Computed values

| crystal | symmetry | case | method | result |
|---|---|---|---|---|
| monoclinic Ti₆C₃O₂ | C2/m | - | r²SCAN | electrical resistivity of a square nanowire 8 nm wide at 300 K (r2SCAN, with any SOC correction) 45.8 μΩ·cm; Drude relaxation time at 300 K (r2SCAN, with any spin-orbit correction) 19.4 fs; r2SCAN Ziman electron-phonon resistivity at 77 K, SOC-corrected where applicable 1.52 μΩ·cm; bare plasma frequency from the r2SCAN functional, after any correction for spin-orbit effects 2.95 eV; (1/ρ)(dρ/dT) of the phonon-limited resistivity at 300 K in r2SCAN with any SOC correction 0.475 % per K; maximum-to-minimum directional resistivity ratio from r2SCAN with any spin-orbit coupling correction 1.47 |
| rhombohedral Li₃Pd₄ | R3̄ | - | r²SCAN | electrical resistivity of a square nanowire 8 nm wide at 300 K (r2SCAN, with any SOC correction) 31.4 μΩ·cm; Drude relaxation time at 300 K (r2SCAN, with any spin-orbit correction) 20.0 fs; r2SCAN Ziman electron-phonon resistivity at 77 K, SOC-corrected where applicable 2.76 μΩ·cm; bare plasma frequency from the r2SCAN functional, after any correction for spin-orbit effects 4.19 eV; (1/ρ)(dρ/dT) of the phonon-limited resistivity at 300 K in r2SCAN with any SOC correction 0.354 % per K; electrical resistivity anisotropy ratio (max/min) 1.07 |
| rhombohedral Pt₂S₃ | R3̄m | - | the Boltzmann equation for a metal (on r²SCAN's electron-phonon coupling, with PBEsol's spin-orbit correction) | electrical resistivity of a square nanowire 8 nm wide at 300 K (r2SCAN, with any SOC correction) 62.1 μΩ·cm; Drude relaxation time at 300 K (r2SCAN, with any spin-orbit correction) 10.9 fs; electrical resistivity anisotropy ratio (max/min) 188.20; intrinsic (phonon-limited) resistivity along the easy transport direction at 300 K 46.76 μΩ·cm |
| rhombohedral Zr₅C₄O | R3̄m | - | r²SCAN | electrical resistivity of a square nanowire 8 nm wide at 300 K (r2SCAN, with any SOC correction) 55.7 μΩ·cm; Drude relaxation time at 300 K (r2SCAN, with any spin-orbit correction) 3.9 fs; r2SCAN Ziman electron-phonon resistivity at 77 K, SOC-corrected where applicable 7.49 μΩ·cm; bare plasma frequency from the r2SCAN functional, after any correction for spin-orbit effects 4.42 eV; (1/ρ)(dρ/dT) of the phonon-limited resistivity at 300 K in r2SCAN with any SOC correction 0.408 % per K; electrical resistivity anisotropy ratio (max/min) 1.99 |
| Pd3Ag4 | R-3m | spin-orbit: if heavy | r²SCAN | electrical resistivity of a square nanowire 8 nm wide at 300 K (r2SCAN, with any SOC correction) 9.0 μΩ·cm |
| tetragonal LaNbSi | P4/nmm | - | r²SCAN | electrical resistivity of a square nanowire 8 nm wide at 300 K (r2SCAN, with any SOC correction) 62.6 μΩ·cm; Drude relaxation time at 300 K (r2SCAN, with any spin-orbit correction) 11.1 fs; r2SCAN Ziman electron-phonon resistivity at 77 K, SOC-corrected where applicable 10.18 μΩ·cm; bare plasma frequency from the r2SCAN functional, after any correction for spin-orbit effects 2.87 eV; (1/ρ)(dρ/dT) of the phonon-limited resistivity at 300 K in r2SCAN with any SOC correction 0.353 % per K; electrical resistivity anisotropy ratio (max/min) 2.36 |
| orthorhombic Sc₂CuSe | Cmcm | - | r²SCAN | electrical resistivity of a square nanowire 8 nm wide at 300 K (r2SCAN, with any SOC correction) 38.8 μΩ·cm; Drude relaxation time at 300 K (r2SCAN, with any spin-orbit correction) 11.1 fs; r2SCAN Ziman electron-phonon resistivity at 77 K, SOC-corrected where applicable 7.43 μΩ·cm; bare plasma frequency from the r2SCAN functional, after any correction for spin-orbit effects 3.13 eV; (1/ρ)(dρ/dT) of the phonon-limited resistivity at 300 K in r2SCAN with any SOC correction 0.359 % per K; maximum-to-minimum directional resistivity ratio from r2SCAN with any spin-orbit coupling correction 4.27 |
| trigonal CoCu₃Al₆ | P3m1 | - | r²SCAN | electrical resistivity of a square nanowire 8 nm wide at 300 K (r2SCAN, with any SOC correction) 18.9 μΩ·cm; Drude relaxation time at 300 K (r2SCAN, with any spin-orbit correction) 31.7 fs; r2SCAN Ziman electron-phonon resistivity at 77 K, SOC-corrected where applicable 0.60 μΩ·cm; bare plasma frequency from the r2SCAN functional, after any correction for spin-orbit effects 4.90 eV; phonon-limited (1/ρ)(dρ/dT) at T = 300 K 0.404 % per K; maximum-to-minimum directional resistivity ratio from r2SCAN with any spin-orbit coupling correction 3.96 |
| orthorhombic Ru₅Rh₃ | Pmm2 | - | r²SCAN | electrical resistivity of a square nanowire 8 nm wide at 300 K (r2SCAN, with any SOC correction) 14.4 μΩ·cm; Drude relaxation time at 300 K (r2SCAN, with any spin-orbit correction) 9.3 fs; r2SCAN Ziman electron-phonon resistivity at 77 K, SOC-corrected where applicable 1.34 μΩ·cm; bare plasma frequency from the r2SCAN functional, after any correction for spin-orbit effects 6.71 eV; phonon-limited (1/ρ)(dρ/dT) at T = 300 K 0.378 % per K; maximum-to-minimum directional resistivity ratio from r2SCAN with any spin-orbit coupling correction 1.43 |
| LaNi2B2 | I4/mmm | spin-orbit: if heavy | r²SCAN | electrical resistivity of a square nanowire 8 nm wide at 300 K (r2SCAN, with any SOC correction) 31.0 μΩ·cm |
| Ba3Nb2O7 | I4/mmm | - | r²SCAN | electrical resistivity of a square nanowire 8 nm wide at 300 K (r2SCAN, with any SOC correction) 24.0 μΩ·cm; Drude relaxation time at 300 K (r2SCAN, with any spin-orbit correction) 21.8 fs; r2SCAN Ziman electron-phonon resistivity at 77 K, SOC-corrected where applicable 1.41 μΩ·cm; bare plasma frequency from the r2SCAN functional, after any correction for spin-orbit effects 3.32 eV; (1/ρ)(dρ/dT) of the phonon-limited resistivity at 300 K in r2SCAN with any SOC correction 0.472 % per K; maximum-to-minimum directional resistivity ratio from r2SCAN with any spin-orbit coupling correction 16.54 |
| tetragonal Sc₄TiN₅ | I4/m | spin-orbit: if heavy | r²SCAN | electrical resistivity of a square nanowire 8 nm wide at 300 K (r2SCAN, with any SOC correction) 39.2 μΩ·cm |
| rhombohedral TiMo₄ | R3̄m | - | r²SCAN | electrical resistivity of a square nanowire 8 nm wide at 300 K (r2SCAN, with any SOC correction) 17.3 μΩ·cm; Drude relaxation time at 300 K (r2SCAN, with any spin-orbit correction) 19.7 fs; r2SCAN Ziman electron-phonon resistivity at 77 K, SOC-corrected where applicable 0.79 μΩ·cm; bare plasma frequency from the r2SCAN functional, after any correction for spin-orbit effects 5.73 eV; (1/ρ)(dρ/dT) of the phonon-limited resistivity at 300 K in r2SCAN with any SOC correction 0.386 % per K; maximum-to-minimum directional resistivity ratio from r2SCAN with any spin-orbit coupling correction 1.50 |
| Sc2AlSi | Amm2 | - | r²SCAN | electrical resistivity of a square nanowire 8 nm wide at 300 K (r2SCAN, with any SOC correction) 20.0 μΩ·cm; Drude relaxation time at 300 K (r2SCAN, with any spin-orbit correction) 16.7 fs; phonon contribution to the electrical resistivity at 77 K (Ziman formula) 2.84 μΩ·cm; bare plasma frequency from the r2SCAN functional, after any correction for spin-orbit effects 3.35 eV; (1/ρ)(dρ/dT) of the phonon-limited resistivity at 300 K in r2SCAN with any SOC correction 0.392 % per K; maximum-to-minimum directional resistivity ratio from r2SCAN with any spin-orbit coupling correction 5.74 |
| Y2Cu2Ge3 | Cmcm | spin-orbit: if heavy | r²SCAN | electrical resistivity of a square nanowire 8 nm wide at 300 K (r2SCAN, with any SOC correction) 64.7 μΩ·cm |
| cubic LaPd₃Se₄ | Pm3̄n | - | r²SCAN | electrical resistivity of a square nanowire 8 nm wide at 300 K (r2SCAN, with any SOC correction) 107.6 μΩ·cm; electron mean free time in the Drude model at 300 K 10.81 fs; r2SCAN Ziman electron-phonon resistivity at 77 K, SOC-corrected where applicable 15.89 μΩ·cm; r2SCAN plasma frequency 2.43 eV; (1/ρ)(dρ/dT) of the phonon-limited resistivity at 300 K in r2SCAN with any SOC correction 0.346 % per K; maximum-to-minimum directional resistivity ratio from r2SCAN with any spin-orbit coupling correction 1.00 |
| gamma-Nb₄N₃ | - | - | r²SCAN | electrical resistivity of a square nanowire 8 nm wide at 300 K (r2SCAN, with any SOC correction) 45.6 μΩ·cm; Drude relaxation time at 300 K (r2SCAN, with any spin-orbit correction) 4.5 fs; r2SCAN Ziman electron-phonon resistivity at 77 K, SOC-corrected where applicable 5.20 μΩ·cm; bare plasma frequency from the r2SCAN functional, after any correction for spin-orbit effects 5.51 eV; (1/ρ)(dρ/dT) of the phonon-limited resistivity at 300 K in r2SCAN with any SOC correction 0.383 % per K; electrical resistivity anisotropy ratio (max/min) 1.29 |
| tetragonal Ag₈Al | I4/mmm | - | r²SCAN | electrical resistivity of a square nanowire 8 nm wide at 300 K (r2SCAN, with any SOC correction) 13.0 μΩ·cm; Drude relaxation time at 300 K (r2SCAN, with any spin-orbit correction) 17.6 fs; r2SCAN Ziman electron-phonon resistivity at 77 K, SOC-corrected where applicable 0.83 μΩ·cm; bare plasma frequency from the r2SCAN functional, after any correction for spin-orbit effects 7.85 eV; (1/ρ)(dρ/dT) of the phonon-limited resistivity at 300 K in r2SCAN with any SOC correction 0.352 % per K; maximum-to-minimum directional resistivity ratio from r2SCAN with any spin-orbit coupling correction 1.17 |
| tetragonal Ti₄NbN₄ | I4/m | - | r²SCAN | electrical resistivity of a square nanowire 8 nm wide at 300 K (r2SCAN, with any SOC correction) 44.9 μΩ·cm; Drude relaxation time at 300 K (r2SCAN, with any spin-orbit correction) 9.1 fs; r2SCAN Ziman electron-phonon resistivity at 77 K, SOC-corrected where applicable 2.81 μΩ·cm; bare plasma frequency from the r2SCAN functional, after any correction for spin-orbit effects 3.73 eV; (1/ρ)(dρ/dT) of the phonon-limited resistivity at 300 K in r2SCAN with any SOC correction 0.451 % per K; maximum-to-minimum directional resistivity ratio from r2SCAN with any spin-orbit coupling correction 2.02 |
| ZrGe | Pnma | - | r²SCAN | electrical resistivity of a square nanowire 8 nm wide at 300 K (r2SCAN, with any SOC correction) 71.5 μΩ·cm; Drude relaxation time at 300 K (r2SCAN, with any spin-orbit correction) 32.4 fs; r2SCAN Ziman electron-phonon resistivity at 77 K, SOC-corrected where applicable 3.65 μΩ·cm; bare plasma frequency from the r2SCAN functional, after any correction for spin-orbit effects 2.37 eV; (1/ρ)(dρ/dT) of the phonon-limited resistivity at 300 K in r2SCAN with any SOC correction 0.370 % per K; electrical resistivity anisotropy ratio (max/min) 1.14 |
| tetragonal Nb₃Ge₂ | P4/mbm | - | r²SCAN | electrical resistivity of a square nanowire 8 nm wide at 300 K (r2SCAN, with any SOC correction) 64.9 μΩ·cm; electron mean free time in the Drude model at 300 K 5.56 fs; r2SCAN Ziman electron-phonon resistivity at 77 K, SOC-corrected where applicable 10.15 μΩ·cm; r2SCAN plasma frequency 3.71 eV; (1/ρ)(dρ/dT) of the phonon-limited resistivity at 300 K in r2SCAN with any SOC correction 0.361 % per K; maximum-to-minimum directional resistivity ratio from r2SCAN with any spin-orbit coupling correction 2.55 |
| monoclinic Pr₂C₂H | C2/c | - | r²SCAN | electrical resistivity of a square nanowire 8 nm wide at 300 K (r2SCAN, with any SOC correction) 113.2 μΩ·cm; Drude relaxation time at 300 K (r2SCAN, with any spin-orbit correction) 12.5 fs; phonon contribution to the electrical resistivity at 77 K (Ziman formula) 10.73 μΩ·cm; bare plasma frequency from the r2SCAN functional, after any correction for spin-orbit effects 2.33 eV; (1/ρ)(dρ/dT) of the phonon-limited resistivity at 300 K in r2SCAN with any SOC correction 0.409 % per K; maximum-to-minimum directional resistivity ratio from r2SCAN with any spin-orbit coupling correction 2.41 |
| monoclinic RbIn₂As₂ | C2/m | - | r²SCAN | electrical resistivity of a square nanowire 8 nm wide at 300 K (r2SCAN, with any SOC correction) 42.8 μΩ·cm; Drude relaxation time at 300 K (r2SCAN, with any spin-orbit correction) 5.9 fs; r2SCAN Ziman electron-phonon resistivity at 77 K, SOC-corrected where applicable 14.67 μΩ·cm; bare plasma frequency from the r2SCAN functional, after any correction for spin-orbit effects 3.61 eV; (1/ρ)(dρ/dT) of the phonon-limited resistivity at 300 K in r2SCAN with any SOC correction 0.340 % per K; maximum-to-minimum directional resistivity ratio from r2SCAN with any spin-orbit coupling correction 66.31 |
| hexagonal BaZn₃Al₂ | P6/mmm | spin-orbit: if heavy | r²SCAN | electrical resistivity of a square nanowire 8 nm wide at 300 K (r2SCAN, with any SOC correction) 29.0 μΩ·cm |
| V2PdN | P63/mmc | - | r²SCAN | electrical resistivity of a square nanowire 8 nm wide at 300 K (r2SCAN, with any SOC correction) 31.0 μΩ·cm; Drude relaxation time at 300 K (r2SCAN, with any spin-orbit correction) 11.4 fs; r2SCAN Ziman electron-phonon resistivity at 77 K, SOC-corrected where applicable 2.13 μΩ·cm; bare plasma frequency from the r2SCAN functional, after any correction for spin-orbit effects 4.50 eV; (1/ρ)(dρ/dT) of the phonon-limited resistivity at 300 K in r2SCAN with any SOC correction 0.408 % per K; maximum-to-minimum directional resistivity ratio from r2SCAN with any spin-orbit coupling correction 1.17 |
| monoclinic Sc₅SiSe₅ | C2/m | - | r²SCAN | electrical resistivity of a square nanowire 8 nm wide at 300 K (r2SCAN, with any SOC correction) 44.4 μΩ·cm; Drude relaxation time at 300 K (r2SCAN, with any spin-orbit correction) 21.9 fs; r2SCAN Ziman electron-phonon resistivity at 77 K, SOC-corrected where applicable 3.17 μΩ·cm; bare plasma frequency from the r2SCAN functional, after any correction for spin-orbit effects 2.83 eV; (1/ρ)(dρ/dT) of the phonon-limited resistivity at 300 K in r2SCAN with any SOC correction 0.386 % per K; maximum-to-minimum directional resistivity ratio from r2SCAN with any spin-orbit coupling correction 1.32 |
| tetragonal ZrCuGe₂ | P4/nmm | - | r²SCAN | electrical resistivity of a square nanowire 8 nm wide at 300 K (r2SCAN, with any SOC correction) 35.7 μΩ·cm; electron mean free time in the Drude model at 300 K 9.61 fs; r2SCAN Ziman electron-phonon resistivity at 77 K, SOC-corrected where applicable 3.25 μΩ·cm; r2SCAN plasma frequency 4.62 eV; (1/ρ)(dρ/dT) of the phonon-limited resistivity at 300 K in r2SCAN with any SOC correction 0.368 % per K; maximum-to-minimum directional resistivity ratio from r2SCAN with any spin-orbit coupling correction 2.06 |
| monoclinic CaC | C2/m | - | r²SCAN | electrical resistivity of a square nanowire 8 nm wide at 300 K (r2SCAN, with any SOC correction) 28.6 μΩ·cm; Drude relaxation time at 300 K (r2SCAN, with any spin-orbit correction) 15.4 fs; r2SCAN Ziman electron-phonon resistivity at 77 K, SOC-corrected where applicable 3.52 μΩ·cm; bare plasma frequency from the r2SCAN functional, after any correction for spin-orbit effects 3.25 eV; (1/ρ)(dρ/dT) of the phonon-limited resistivity at 300 K in r2SCAN with any SOC correction 0.399 % per K; electrical resistivity anisotropy ratio (max/min) 7.51 |
| orthorhombic Sc₅AsSe₄ | Immm | - | r²SCAN | electrical resistivity of a square nanowire 8 nm wide at 300 K (r2SCAN, with any SOC correction) 45.5 μΩ·cm; Drude relaxation time at 300 K (r2SCAN, with any spin-orbit correction) 5.0 fs; r2SCAN Ziman electron-phonon resistivity at 77 K, SOC-corrected where applicable 6.19 μΩ·cm; bare plasma frequency from the r2SCAN functional, after any correction for spin-orbit effects 5.20 eV; (1/ρ)(dρ/dT) of the phonon-limited resistivity at 300 K in r2SCAN with any SOC correction 0.356 % per K; maximum-to-minimum directional resistivity ratio from r2SCAN with any spin-orbit coupling correction 1.06 |
| hexagonal YMgPd | P6̄2m | - | r²SCAN | electrical resistivity of a square nanowire 8 nm wide at 300 K (r2SCAN, with any SOC correction) 42.4 μΩ·cm; Drude relaxation time at 300 K (r2SCAN, with any spin-orbit correction) 7.7 fs; phonon contribution to the electrical resistivity at 77 K (Ziman formula) 11.11 μΩ·cm; bare plasma frequency from the r2SCAN functional, after any correction for spin-orbit effects 3.33 eV; (1/ρ)(dρ/dT) of the phonon-limited resistivity at 300 K in r2SCAN with any SOC correction 0.350 % per K; maximum-to-minimum directional resistivity ratio from r2SCAN with any spin-orbit coupling correction 2.29 |
| monoclinic Nb₂As₃ | C2/m | spin-orbit: if heavy | r²SCAN | electrical resistivity of a square nanowire 8 nm wide at 300 K (r2SCAN, with any SOC correction) 81.4 μΩ·cm |
| monoclinic Ag₃Cd₂ | C2/m | spin-orbit: if heavy | r²SCAN | electrical resistivity of a square nanowire 8 nm wide at 300 K (r2SCAN, with any SOC correction) 14.5 μΩ·cm |